DFT results

r²SCAN run on CaAg4Al2 in I4/mmm, no. 139 finished: L* (CIELAB colour) = 83, CIELAB a* = 4, color parameter b* = -3, C* = 4